Computed values

Calculations on a (010)-oriented surface of ordered Mg$_{0.25}$Zn$_{0.75}$O in Cm (6.5 Å film) with PBEsol yield a surface energy of 1.13 J m⁻².